First-principles data

* In2GaAlO6 in Cm, +3% biaxial strain in the (001) plane: DFT-LDA volume per atom 11.8 A^3/atom